C on Si's site near the interface of nitrided SiO2 on the polar faces of 4H-SiC, 5.8 Å into the 4H-SiC from interface 1, the Si face, (0001), of 4H-SiC against nitrided SiO2, at a site bonded to 4 C / DFT-HSE06 (remark: one site in one model; one charge is only metastable; this method missed its lab check; includes rebonding) / vertical level above valence band of 4H-SiC (charge -1 to 0): 2.04 eV / relaxation energy after the vertical transition (charge -1 to 0): 1.44 eV / mass-weighted displacement ΔQ between the charge states (0/-1): 3.5 amu^½ Å
O vacancy near the (0001)-oriented 4H-SiC/Al₂O₃ interface, depth 5.3 Å in a-Al₂O₃ from interface 2 with the C face (0001̄) of 4H-SiC, site with 3 Al neighbours / DFT-HSE06 (remark: one site in one model; a metastable level; not converged with the cell's size; this method missed its lab check; includes rebonding) / vertical level above valence band of 4H-SiC (charge +1 to 0): 3.15 eV / relaxation energy after the vertical transition (charge +1 to 0): 1.42 eV / vertical level above valence band of 4H-SiC (charge 0 to +1): 0.10 eV / relaxation energy after the vertical transition (charge 0 to +1): 1.63 eV / mass-weighted displacement ΔQ between the charge states (+1/0): 4.2 amu^½ Å